With GGA-PBEsol, we obtain for Ti4Hf4CN7 in Amm2 (lattice parameters set to Ti4V4CN7 values) a D(E) averaged from about 0.4 eV below to about 0.4 eV above E_F of 0.271 states/eV per atom.
With r2SCAN meta-GGA, we obtain for TaWN2 in Pmm2 (-0.75% equibiaxial strain in (001)) a D(E) averaged from about 0.4 eV below to about 0.4 eV above E_F of 0.382 states/eV per atom, an elastic strain energy of 3.132 meV per atom and an avg. in-plane stress (+ = tension) of -6.306 GPa.
With GGA-PBE, we obtain for TiIr2NbO8 in Cmmm (lattice parameters set to TiV2NbO8 values) a D(E) averaged from about 0.4 eV below to about 0.4 eV above E_F of 0.408 states/eV per atom.
Calculations on Cs4V2S5 in Cm (-0.8% biaxial strain in the (010) plane) with GGA-PBEsol (remark: doubtful) yield a D(E) averaged from about 0.4 eV below to about 0.4 eV above E_F of 0.365 states/eV per atom and a spin polarisation near the Fermi level of 92.11 %.
Calculations on CrMo2N3 in P-3m1 with r2SCAN meta-GGA yield a D(E) averaged from about 0.4 eV below to about 0.4 eV above E_F of 0.604 states/eV per atom.
With GGA-PBEsol, we obtain for PtGeSSe in P4mm a D(E) averaged from about 0.4 eV below to about 0.4 eV above E_F of 0.381 states/eV per atom.
With PBE+D3, we obtain for BaSi6 in Cmcm a D(E) averaged from about 0.4 eV below to about 0.4 eV above E_F of 0.304 states/eV per atom.
With GGA-PBEsol, we obtain for IrPtNi6Si8 in Pm (+2.4% biaxial strain in the (001) plane) a D(E) averaged from about 0.4 eV below to about 0.4 eV above E_F of 0.280 states/eV per atom, an elastic strain energy of 12.78 meV per atom and an avg. in-plane stress (+ = tension) of 6.461 GPa.